CuEuSi in Pnma, #62 by r²SCAN -> theoretical density 7.05 g/cm3, energy relative to competing phases 36 meV per atom, cohesive energy per atom 4.03 eV/atom, density of states at the Fermi level 0.93 per eV per atom
SnFeY2O7 in C2/m, #12 by r2SCAN+U -> theoretical density 5.80 g/cm3, energy relative to competing phases 32 meV per atom